{"formula": "amorphous SiO2 with 4.1 OH per nm²", "case": "those unreacted O-H bonds that were held in place (3 per cell) around the step O-H* + Si(nPr)(OMe)3 → O-Si(nPr)(OMe)2* + MeOH, 1.5 nm² cell", "xc": "finite-field PBEsol", "remark": "not checked against measurements; one small patch, and a learned potential made the glass; another conformer than in r2SCAN+rVV10; the product may have lower forms; each bond is taken as a local mode", "total IR int. of their str. modes (after step, out-of-plane E-field) [km/mol]": 24}
{"formula": "Si(100)-(2×1), with one NH2 and one H on each dimer, and every NH2 on the same side of the row", "case": "those unreacted Si-H bonds that were held in place (3 per cell) around the step N-H* + SiMe3(NMe2) → N-SiMe3* + HNMe2, 1.2 nm² cell", "xc": "finite-field PBEsol", "remark": "not checked against measurements; each bond is taken as a local mode", "total integrated IR intensity of their stretching bands before the step (out-of-plane polarization) [km/mol]": 52}